First-principles data

The reaction [C2H5O]* + Hf(MeCp)2Me(OMe) → Me* + [C2H5O]Hf(MeCp)2(OMe) (Hf(MeCp)2Me(OMe) = methoxo(methyl)bis(methylcyclopentadienyl)hafnium) at a full inhibitor layer of ethanol (bound by EtOH + OH* → C2H5O* + H2O; 5.9 per nm²) on a-HfO₂ with a surface OH coverage of 6.7 per nm² (1.19 nm² supercell) was studied in r2SCAN+rVV10 (remark: not checked against measurements; one patch of a glass that a learned potential made), where its energy of the adsorbed products relative to the separated reactants equals 0.02 eV and its reaction energy between isolated reactants and isolated products equals 0.66 eV.
The reaction O-[C4H12NSi]* + Hf(NMe2)4 → O-Hf(NMe2)3* + [C4H12NSi]NMe2 (Hf(NMe2)4 = tetrakis(dimethylamido)hafnium) at a full inhibitor layer of bis(dimethylamino)dimethylsilane (bound by SiMe2(NMe2)2 + H* → SiC4H12N* + C2H7N; 2.0 per nm²), less one molecule per cell, on native oxide of molybdenum, modeled as amorphous MoO₃ with 4.1 OH per nm² (1.46 nm² supercell) was studied in r2SCAN+rVV10 (remark: not checked against measurements; may be too low, as electrons probably enter the slab's coarsely sampled conduction band; one patch of a glass that a learned potential made), where its energy of the adsorbed products relative to the separated reactants equals -1.27 eV.
Within optB88-vdW//r2SCAN+rVV10, the reaction [C4H11O3Si]* + HfCl4 → Cl* + [C4H11O3Si]HfCl3* at a full inhibitor layer of butyltrihydroxysilane (bound by Si(nBu)(OH)3 → SiC4H11O3* + ½ H2; 5.1 per nm²), less one molecule per cell, on bare (0001) face of ruthenium (1.57 nm² supercell) (remark: not checked against measurements; the reference layer relaxed to a lower form) is found to have an energy of the adsorbed products relative to the separated reactants of -1.18 eV.
Within r2SCAN+rVV10, the reaction C5H7N2* + H2 → IMe + H* at a full inhibitor layer of 1,3-dimethylimidazol-2-ylidene (bound by IMe → C5H7N2* + ½ H2; 3.4 per nm²) on bare (111) face of copper (1.48 nm² supercell) (remark: this method missed its lab check on layers' densities and losses) is found to have an energy of the adsorbed products relative to the separated reactants of -0.83 eV, a reaction energy between isolated reactants and isolated products of 0.51 eV, a reaction energy including product desorption, relative to the separated reactants, with the surface annealed of 0.39 eV and a desorption energy of the gaseous by-product of 1.35 eV.
The reaction Si-H* + MoF6 → Si-F* + MoHF5 on Si0.5Ge0.5(100)-(2×1), with one H on each dimer atom (1.22 nm² cell) was studied in rev-vdW-DF2//r2SCAN+rVV10 (remark: not checked against measurements; one random arrangement of the alloy), where its energy of the adsorbed products relative to the separated reactants equals -0.06 eV, its reaction energy between isolated reactants and isolated products equals 0.30 eV and its desorption energy of the gaseous by-product equals 0.36 eV.
Within ωB97M-V//r2SCAN+rVV10, the reaction Mo(C6H6)(C6H6·H)* + H2 → Mo(C6H6·H)(H2)* + C6H6 (with the co-reactant's H-H bond parted) on methylated amorphous SiO2 (a model of SiOCH), with 2.8 Si-CH3 and 1.4 OH per nm², carrying the product of O-H* + Mo(C6H6)2 → O-Mo(C6H6)(C6H6·H)* (1.45 nm² supercell) (remark: not checked against measurements; one patch of a glass that a learned potential made; the slab may have a lower form) is found to have a reaction energy between isolated reactants and isolated products of 0.81 eV.
Within ωB97M-V//r2SCAN+rVV10, the reaction O-H* + SiMe2(C2H4CF3)(NMe2) → O-SiMe2(C2H4CF3)* + HNMe2 (SiMe2(C2H4CF3)(NMe2) = (dimethylamino)dimethyl(3,3,3-trifluoropropyl)silane) on a-Al₂O₃ with a surface OH coverage of 7.2 per nm² (1.11 nm² supercell) (remark: not checked against measurements; one patch of a glass that a learned potential made; the slab has a lower form) is found to have an energy of the adsorbed products relative to the separated reactants of -2.11 eV and a desorption energy of the gaseous by-product of 0.79 eV.
Within r2SCAN+rVV10, the reaction [C4H9S]* + Ru(tmm)(CO)3 → [C4H9S]Ru(tmm)(CO)2* + CO (Ru(tmm)(CO)3 = tricarbonyl(trimethylenemethane)ruthenium) at a full inhibitor layer of butanethiol (bound by BuSH + OH* → C4H9S* + H2O; 5.8 per nm²), less one molecule per cell, on hydroxyl-covered hexagonal La₂O₃(0001) (OH coverage 10.0 nm⁻²) (1.20 nm² supercell) (remark: not checked against measurements; other bonds change too; the slab has a lower form; the surface has many forms, and lower ones may exist) is found to have an energy of the adsorbed products relative to the separated reactants of 1.87 eV and a reaction energy between isolated reactants and isolated products of 1.90 eV.
Within optB88-vdW//r2SCAN+rVV10, the reaction Mo(PhEt)(PhEt·H)* + H2 → MoH(PhEt)* + PhEt·H2 on β-Si3N4(0001) with 6.0 OH and 6.0 NH per nm², carrying the product of O-H* + Mo(PhEt)2 → O-Mo(PhEt)(PhEt·H)* (1.50 nm² supercell) (remark: not checked against measurements; the reference surface relaxed to a lower form; the slab has a lower form; the surface rearranged as it relaxed) is found to have an energy of the adsorbed products relative to the separated reactants of 0.53 eV, a reaction energy between isolated reactants and isolated products of 1.03 eV and a desorption energy of the gaseous by-product of 0.50 eV.
The reaction MoO2Cl2 → MoO2Cl* + Cl* at a full inhibitor layer of benzaldehyde (bound by benzaldehyde → benzaldehyde*; 2.2 per nm²) on clean TiN(100) (1.78 nm² supercell) was studied in r2SCAN+rVV10 (remark: not checked against measurements; its electronic state is in doubt; other bonds change too; the inhibitors move aside, over an unknown barrier), where its energy of the adsorbed products relative to the separated reactants equals -3.68 eV.
The reaction Ru(PhEt)(Et-chd·H)* + H2 → RuH(PhEt)* + Et-chd·H2 on hydroxylated monoclinic ZrO2(-111), with 4.5 bridging OH per nm², carrying the product of O-H* + Ru(PhEt)(Et-chd) → O-Ru(PhEt)(Et-chd·H)* (1.33 nm² supercell) was studied in rev-vdW-DF2//r2SCAN+rVV10 (remark: not checked against measurements), where its energy of the adsorbed products relative to the separated reactants equals -0.22 eV, its reaction energy between isolated reactants and isolated products equals -0.10 eV and its desorption energy of the gaseous by-product equals 0.12 eV.
The reaction Hf(NMe2)4 → Hf(NMe2)3* + NMe2* (Hf(NMe2)4 = tetrakis(dimethylamido)hafnium) at a full inhibitor layer of butanethiol (bound by BuSH → C4H9S* + H*; 3.6 per nm²), less one molecule per cell, on clean (111) face of CoSi₂ exposing a Si-Co-Si triple layer (1.10 nm² supercell) was studied in optB88-vdW//r2SCAN+rVV10 (remark: not checked against measurements), where its energy of the adsorbed products relative to the separated reactants equals 0.23 eV.
The reaction HfCp(NMe2)3 → C11H22HfN3* + H* (by C-H scission, on the surface's metal atoms; HfCp(NMe2)3 = (cyclopentadienyl)tris(dimethylamido)hafnium) on Mo(110), with half a layer of O in threefold hollows (2×1) (1.12 nm² cell) was studied in r2SCAN+rVV10 (remark: not checked against measurements; other bonds change too), where its energy of the adsorbed products relative to the separated reactants equals -2.85 eV.
The reaction Ru(tmm)(CO)3 → Ru(tmm)(CO)2* + CO (Ru(tmm)(CO)3 = tricarbonyl(trimethylenemethane)ruthenium) on Si(100)-(2×1), with one OH and one H on each dimer, and every OH on the same side of the row (1.18 nm² cell) was studied in rev-vdW-DF2//r2SCAN+rVV10 (remark: not checked against measurements), where its energy of the adsorbed products relative to the separated reactants equals 0.82 eV, its reaction energy between isolated reactants and isolated products equals 1.02 eV and its desorption energy of the gaseous by-product equals 0.20 eV.
Within optB88-vdW//r2SCAN+rVV10, the reaction Ru(PhEt)(Et-chd) → Ru(PhEt)* + Et-chd (with further changes of bonds; Ru(PhEt)(Et-chd) = (1-ethyl-1,4-cyclohexadiene)(ethylbenzene)ruthenium) on OH-terminated 4H-SiC(0001) (one OH per surface Si atom) (0.98 nm² supercell) (remark: not checked against measurements; on the hexagonally stacked one of this polytype's two terraces) is found to have a reaction energy including product desorption, relative to the separated reactants, with the surface annealed of 1.34 eV.
Within rev-vdW-DF2//r2SCAN+rVV10, the reaction MoO2(acac)* + H2 → MoHO2* + Hacac on a-TiO₂/O-MoO₂(acac)* with 4.1 OH nm⁻², formed via O-H* + MoO₂(acac)2 → O-MoO₂(acac)* + Hacac (1.46 nm² supercell) (remark: not checked against measurements; one patch of a glass that a learned potential made; the precursor's own reaction is doubtful) is found to have an energy of the adsorbed products relative to the separated reactants of 0.69 eV, a reaction energy between isolated reactants and isolated products of 1.89 eV and a desorption energy of the gaseous by-product of 1.20 eV.
The reaction MoO2Br2 → MoO2Br* + Br* on disordered RuO2 layer on Ru(0001), with 3.8 OH per nm² (a model of ruthenium's native oxide) (1.57 nm² cell) was studied in rev-vdW-DF2//r2SCAN+rVV10 (remark: not checked against measurements; its electronic state is in doubt; one patch of a glass that a learned potential made), where its energy of the adsorbed products relative to the separated reactants equals -0.88 eV.
The reaction MoCl5 → MoCl5* (between the inhibitors) at a full inhibitor layer of 1-octanethiol (bound by OctSH → C8H17S* + ½ H2; 6.1 per nm²), less one molecule per cell, on bare W(110) (1.48 nm² cell) was studied in optB88-vdW//r2SCAN+rVV10 (remark: not checked against measurements; the inhibitors move aside, over an unknown barrier), where its energy of the adsorbed products relative to the separated reactants equals -3.49 eV.
Within RPBE//r2SCAN+rVV10, the reaction Mo(PhEt)2 → C16H19Mo* + H* (by C-H scission, with the H going to the surface's N; Mo(PhEt)2 = bis(ethylbenzene)molybdenum) on distorted cubic TaN(100), bare (1.54 nm² supercell) (remark: not checked against measurements; a structure isn't fully relaxed; its electronic state is in doubt; the ideal slab's distortion is peculiar to this cell) is found to have an energy of the adsorbed products relative to the separated reactants of 1.13 eV.
Within RPBE//r2SCAN+rVV10, the reaction C4H9S* + H2O → BuSH + OH* at a full inhibitor layer of butanethiol (bound by BuSH → C4H9S* + H*; 5.1 per nm²) on bare C54-TiSi2(001) (1.57 nm² cell) (remark: r2SCAN+rVV10 missed its lab check on layers' densities and losses; the slab has a lower form) is found to have an energy of the adsorbed products relative to the separated reactants of 0.48 eV, a reaction energy between isolated reactants and isolated products of -0.56 eV, a reaction energy including product desorption, relative to the separated reactants, with the surface annealed of -0.50 eV and a desorption energy of the gaseous by-product of -1.04 eV.
The reaction Mo(PhEt)2 → Mo(PhEt)* + PhEt (Mo(PhEt)2 = bis(ethylbenzene)molybdenum) on a-InGaZnO₄ with a surface OH coverage of 6.9 per nm² (1.16 nm² supercell) was studied in optB88-vdW//r2SCAN+rVV10 (remark: not checked against measurements; one patch of a glass that a learned potential made; the slab has a lower form), where its energy of the adsorbed products relative to the separated reactants equals -1.15 eV, its reaction energy between isolated reactants and isolated products equals -0.44 eV, its reaction energy including product desorption, relative to the separated reactants, with the surface annealed equals -0.59 eV and its desorption energy of the gaseous by-product equals 0.71 eV.